1. rubidium hexabromoantimonate(IV) (Fm-3m, #225), r2SCAN structure: PBEsol + Boltzmann transport with a constant mean free path (remark: the same calculation in r2SCAN missed its lab check; without dispersion, so weakly bound layers or chains may lie too far apart) apparent carrier conc. n_Hall at 295 K (from magnitude of avg. RH) 1.12 ×10²² cm⁻³, ratio of Hall mobility to mean free path (in nm) at 295 K 0.852 cm²/(V s)
2. Mo2N (I41/amd), r2SCAN structure: HSE06 + Boltzmann transport with a constant mean free path (remark: the same calculation in r2SCAN missed its lab check; the lattice has imaginary phonons at 295 K in one or more functionals) apparent carrier conc. n_Hall at 295 K (from magnitude of avg. RH) 4.57 ×10²² cm⁻³, ratio of Hall mobility to mean free path (in nm) at 295 K 1.61 cm²/(V s)